DFT results

[r2SCAN] V₂Ni₃Si [R3̄m]: maximum sphere-projected spin moment = 1.59 Bohr magnetons